Calculated properties

[r2SCAN meta-GGA] MgCuSn (F-43m): density ρ = 5.83 g/cm³, energy relative to competing phases = -34 meV atom⁻¹, cohesive energy Ec = 3.13 eV per atom, electronic DOS g(EF) = 0.32 per eV per atom
[r2SCAN meta-GGA] Au2Rb8O (No. 65): density ρ = 3.19 g/cm³, cohesive energy Ec = 1.84 eV per atom, electronic DOS g(EF) = 0.302 per eV per atom
[r²SCAN+rVV10] NOF3 (R3m): density ρ = 2.09 g/cm³, energy relative to competing phases = 13 meV atom⁻¹, cohesive energy Ec = 2.65 eV per atom
[r2SCAN meta-GGA] CuNi4Fe (No. 12): net magnetization = 0.92 Bohr magnetons per atom
[r²SCAN+rVV10] YLi2KP2 (No. 164): modulus of elasticity in shear = 34 GPa, Young's modulus (Y) = 80 GPa
[r²SCAN+DMFT at 600 K with a fixed double counting, paramagnetic, with an assumed rate for phonons] Fe2Mn3As2S (No. 139), double counting: fixed, bands: r2scan, kelvin: 600: DMFT resistivity at 600 K = 257 uOhm cm, Seebeck coefficient S of the paramagnetic phase at T = 600 K from DMFT = -16 μV/K
[r2SCAN meta-GGA] MgAu2O4 (I41/a): net magnetization = 0.00 Bohr magnetons per atom
[HSE06+D3] SbICl2 (Pnma): theoretical bandgap energy = 3.58 eV
[r²SCAN+rVV10] ordered Cs2Hg0.5Cd0.5Sn (No. 84): net magnetization = 0.00 Bohr magnetons per atom
[HSE06 hybrid DFT] Sc5Cu9Se12 (No. 6): theoretical bandgap energy = 0.99 eV
[r²SCAN, with independent particles] NaLaAl4Si4 (P4/mmm): k (film, λ = 365 nm) = 3.45, film refractive index at 365 nm = 3.27
[r2SCAN meta-GGA] AlCo6Fe5 (No. 71): density ρ = 7.99 g/cm³, energy relative to competing phases = 1 meV atom⁻¹, cohesive energy Ec = 4.88 eV per atom, electronic DOS g(EF) = 0.19 per eV per atom